r2SCAN run on mercury(II) hydroxide fluoride (P212121) finished: O–H nearest-neighbor distance = 1.01 Å, H–F nearest-neighbor distance = 1.49 Å, Hg–O nearest-neighbor distance = 2.11 Å
r2SCAN+rVV10 run on Ag3PSe4 (I-42m) finished: P–Se nearest-neighbor distance = 2.23 Å, Ag–Se nearest-neighbor distance = 2.61 Å
r2SCAN run on lanthanum tantalum oxide LaTa3O9 (P21/m) finished: Ta–O nearest-neighbor distance = 1.85 Å, La–O nearest-neighbor distance = 2.49 Å
r2SCAN run on yttrium chromium carbide Y2Cr2C3 (C2/m) finished: Cr–C nearest-neighbor distance = 1.88 Å, Y–C nearest-neighbor distance = 2.47 Å
r2SCAN+rVV10 run on indium monosulfide (P63/mmc) finished: In–S nearest-neighbor distance = 2.52 Å
r2SCAN run on Gd2O2Se (P-3m1) finished: Gd–O nearest-neighbor distance = 2.31 Å, Gd–Se nearest-neighbor distance = 3.00 Å
r2SCAN+rVV10 run on defect chalcopyrite CdAl2Te4 finished: Al–Te nearest-neighbor distance = 2.63 Å, Cd–Te nearest-neighbor distance = 2.83 Å
r2SCAN+rVV10 run on barium vanadium fluoride BaV2F12 (C2) finished: V–F nearest-neighbor distance = 1.71 Å, Ba–F nearest-neighbor distance = 2.71 Å
r2SCAN run on strontium tin oxide Sr2Sn3O8 (C2/m) finished: Sn–O nearest-neighbor distance = 2.05 Å, Sr–O nearest-neighbor distance = 2.44 Å
r2SCAN run on SrSbF5 (P21/c) finished: Sb–F nearest-neighbor distance = 1.96 Å, Sr–F nearest-neighbor distance = 2.40 Å
r2SCAN+rVV10 run on Ba2OBr2 (Ibam) finished: Ba–O nearest-neighbor distance = 2.49 Å, Ba–Br nearest-neighbor distance = 3.33 Å
r2SCAN run on liberite (lithium beryllium silicate) finished: Si–O nearest-neighbor distance = 1.63 Å, Be–O nearest-neighbor distance = 1.64 Å, Li–O nearest-neighbor distance = 1.93 Å
r2SCAN run on InP3O9 (Cc) finished: P–O nearest-neighbor distance = 1.48 Å, In–O nearest-neighbor distance = 2.12 Å
r2SCAN run on Nd2Tc2O7 (Fd-3m) finished: Tc–O nearest-neighbor distance = 2.03 Å, Nd–O nearest-neighbor distance = 2.26 Å
r2SCAN+U run on manganese titanium oxide MnTiO4 (P21/c) finished: Mn–O nearest-neighbor distance = 1.88 Å, Ti–O nearest-neighbor distance = 1.93 Å
r2SCAN run on samarium molybdenum carbide Sm2Mo2C3 (C2/m) finished: Mo–C nearest-neighbor distance = 2.03 Å, Sm–C nearest-neighbor distance = 2.53 Å
r2SCAN run on Zn3WN4 (I-42m) finished: W–N nearest-neighbor distance = 1.87 Å, Zn–N nearest-neighbor distance = 2.03 Å
r2SCAN+rVV10 run on Ba2YInSe5 (Cmc21) finished: In–Se nearest-neighbor distance = 2.52 Å, Y–Se nearest-neighbor distance = 2.76 Å, Ba–Se nearest-neighbor distance = 3.26 Å
r2SCAN+rVV10 run on Mg(AsF6)2 (P-1) finished: As–F nearest-neighbor distance = 1.68 Å, Mg–F nearest-neighbor distance = 1.99 Å
r2SCAN run on calcium niobium oxide CaNb3O6 (Immm) finished: Nb–O nearest-neighbor distance = 2.00 Å, Ca–O nearest-neighbor distance = 2.32 Å
r2SCAN+rVV10 run on AgCu2SbTe4 (I-42m) finished: Cu–Te nearest-neighbor distance = 2.55 Å, Ag–Te nearest-neighbor distance = 2.76 Å, Sb–Te nearest-neighbor distance = 2.81 Å
r2SCAN run on double perovskite Ba2EuSbO6 finished: Sb–O nearest-neighbor distance = 1.99 Å, Eu–O nearest-neighbor distance = 2.27 Å, Ba–O nearest-neighbor distance = 3.01 Å
r2SCAN+U run on manganese metasilicate (Pbcn) finished: Si–O nearest-neighbor distance = 1.60 Å, Mn–O nearest-neighbor distance = 2.08 Å
r2SCAN+U run on chromium titanium fluoride CrTi2F9 (C2) finished: Cr–F nearest-neighbor distance = 1.89 Å, Ti–F nearest-neighbor distance = 1.91 Å